{"compound": "In2AlP2Sb", "space_group": "P-3m1", "method": "PET-MAD-S 1.6 (machine-learned potential)", "bulk modulus [GPa]": 71}
{"compound": "Hf2ZrSn3N8", "space_group": "C2/m, monoclinic", "method": "PET-OMat-S (machine-learned potential)", "bulk modulus [GPa]": 173}
{"compound": "In2AlGaS6", "space_group": "R3", "method": "DFT (PBEsol)", "bulk modulus [GPa]": 85}
{"compound": "alpha-Sn", "space_group": "Fd-3m, cubic", "method": "r2SCAN meta-GGA", "bulk modulus [GPa]": 43, "experiment": "bulk modulus 42.6 GPa (α (diamond cubic))"}
{"compound": "ordered CdTe0.75Se0.25", "space_group": "P-43m, cubic", "method": "MACE-MPA-0 (machine-learned potential)", "bulk modulus [GPa]": 34}
{"compound": "ordered Hg0.5Cd0.5Te", "space_group": "I-42d, tetragonal", "method": "DFT (PBEsol)", "bulk modulus [GPa]": 42}
{"compound": "BSb", "space_group": "F-43m, cubic", "method": "AM05", "bulk modulus [GPa]": 105}
{"compound": "NbMoB4", "space_group": "Immm, orthorhombic", "method": "PET-OMAD-S (machine-learned potential)", "bulk modulus [GPa]": 273}
{"compound": "In8AlGa3P12", "space_group": "P1", "method": "PET-OMAD-S (machine-learned potential)", "bulk modulus [GPa]": 69}
{"compound": "ordered Sn0.25Si0.75", "space_group": "Fmm2, orthorhombic", "method": "PET-OMAD-S (machine-learned potential)", "bulk modulus [GPa]": 66}
{"compound": "SrPbTi2O6", "space_group": "Fm-3m, cubic", "method": "DFT (PBE)", "bulk modulus [GPa]": 171}
{"compound": "In3PAs2", "space_group": "Imm2, orthorhombic", "method": "PET-OMat-S (machine-learned potential)", "bulk modulus [GPa]": 51}